First-principles data

4H-carborundum, Sr_C, at the 2a Wyckoff position with 4 Si nearest neighbours, average distance 1.89 Å / r²SCAN (remark: this charge state isn't settled) / nearest-neighbour Sr–Si distance, charge state +2 2.54 angstrom / Sr off-site displacement, q = +2 0.92 angstrom